| compound | space group | functional | γ_surf [J/m2] |
|---|---|---|---|
| (111)-oriented cubic Nb3Bi surface | Pm-3n | DFT-r2SCAN | 1.90 |